DFT results

Calculations on IrO2 (P4_2/mnm) (rutile-type, pulled along [001] with all other stress components at zero) with GGA-PBEsol (remark: not checked against measurements; in r2SCAN an instability sets in before the peak) yield an engineering tensile strain at the peak stress of 17.5 %.
Calculations on TiBaO3 (P4mm) (tetragonal perovskite structure, tensile loading in the [111] direction, all other stress components relaxed) with r²SCAN (remark: not checked against measurements; in r2SCAN the structure is unstable, or nearly so, even before it's strained; the structure may change to another form before the highest stress; earlier instabilities weren't tested) yield an engineering tensile strain at the peak stress of 11.9 %.
With r²SCAN, we obtain for ZrO2 (P2_1/c) (baddeleyite lattice, a < b < c, β = 99°, stretched along [010], other σij = 0) (remark: not checked against measurements; the functionals may not fail in the same way) an engineering tensile strain at the peak stress of 11.2 %.
Calculations on PtSi (Pnma) (MnP-type structure, axes b < a < c, in tension along [010], other stresses relaxed) with r²SCAN (remark: not checked against measurements; in r2SCAN the structure is unstable, or nearly so, even before it's strained; earlier instabilities weren't tested) yield an engineering tensile strain at the peak stress of 15 %.
Calculations on Si2N2O (Cmc2_1) (sinoite structure, axes c < b < a, uniaxial tension along [010], other stresses relaxed) with RPBE (remark: not checked against measurements) yield an engineering tensile strain at the peak stress of 27.5 %.
Calculations on Al3Ta (I4/mmm) (tI8 D0₂₂, stretched along [101] under uniaxial stress) with GGA-PBEsol (remark: not checked against measurements) yield an engineering tensile strain at the peak stress of 15 %.